DFT (LDA) run on rock salt indium(II) telluride, P = 1 GPa finished: electronic density of states near the Fermi level (within about 0.2 eV) = 0.439 states/eV per atom
DFT (LDA) run on Co1 Fe1 Si4 (space group R-3m, no. 166), +2.4% equibiaxial strain in (0001) finished: electronic density of states near the Fermi level (within about 0.2 eV) = 0.572 states/eV per atom
DFT (r2SCAN) run on Si2 Zr3 (space group P4/mbm, no. 127) finished: electronic density of states near the Fermi level (within about 0.2 eV) = 0.714 states/eV per atom
DFT (LDA) run on Mo1 Re1 S4, ultrathin sheet finished: electronic density of states near the Fermi level (within about 0.2 eV) = 0.470 states/eV per atom
DFT-PBE run on C2 Ge3 Si3 Sn2 (space group R3m, no. 160), -2.4% equibiaxial strain in (0001) finished: electronic density of states near the Fermi level (within about 0.2 eV) = 0.200 states/eV per atom, strain energy Es = 12.47 meV atom⁻¹, half-trace of the in-plane stress tensor (compression negative) = -3.741 GPa
revPBE+D3(BJ) run on C4 Ge1 Si4 Sn1 (space group R3m, no. 160), +1.6% equibiaxial strain in (0001) finished: electronic density of states near the Fermi level (within about 0.2 eV) = 0.108 states/eV per atom, half-trace of the in-plane stress tensor (compression negative) = 4.860 GPa
PBE+D2 run on zirconium monosilicide (ZrSi) (space group Cmmm, no. 65) (remark: doubtful: it relaxed to a cell whose proportions differ from the given one's by over 8%) finished: electronic density of states near the Fermi level (within about 0.2 eV) = 0.431 states/eV per atom, energy difference ΔE with respect to the Pnma phase = 430.3 meV atom⁻¹
PBE+D3(BJ) run on Re1 S1 Se1 (space group P-6m2, no. 187) finished: electronic density of states near the Fermi level (within about 0.2 eV) = 0.873 states/eV per atom
rev-vdW-DF2 run on C2 Mo1 Si1 (space group P6₃mc, no. 186), P = 5 GPa finished: electronic density of states near the Fermi level (within about 0.2 eV) = 0.420 states/eV per atom
DFT-PBE run on Hg2AsBr (space group P3m1), on the lattice of Hg2AsCl finished: electronic density of states near the Fermi level (within about 0.2 eV) = 0.143 states/eV per atom
rev-vdW-DF2 run on Mo1 Re1 S2 Te2 (space group P3m1, no. 156) finished: electronic density of states near the Fermi level (within about 0.2 eV) = 0.494 states/eV per atom
LAK run on Ge9 Pb1 (space group Imm2, no. 44), -1.5% strain applied along the [100] axis finished: electronic density of states near the Fermi level (within about 0.2 eV) = 0.043 states/eV per atom
DFT-PBEsol run on dihafnium nitride (Hf₂N) (space group P4₂/mnm, no. 136) finished: electronic density of states near the Fermi level (within about 0.2 eV) = 0.418 states/eV per atom
DFT (LDA) run on Nb1 Se6 Sn2 (space group C2/m, no. 12), cell parameters taken from NbPt₂Se₆ finished: electronic density of states near the Fermi level (within about 0.2 eV) = 0.294 states/eV per atom
DFT-PBE run on Ge1 Os1 V6 (space group Pm-3, no. 200), +1.5% strain applied along the [110] axis finished: electronic density of states near the Fermi level (within about 0.2 eV) = 0.871 states/eV per atom, strain energy Es = 2.145 meV atom⁻¹, applied uniaxial stress (σ > 0 for tension) = 3.431 GPa
DFT-PBE run on tungsten monocarbide (WC) (space group Cmcm, no. 63) finished: electronic density of states near the Fermi level (within about 0.2 eV) = 0.420 states/eV per atom, ⟨vF⟩ = 7.200 10⁵ m/s